Calculated properties

compound	symmetry	functional	main peak of electron energy loss by TDDFT [eV]
Tc2Al	I4/mmm	time-dependent r2SCAN	24.9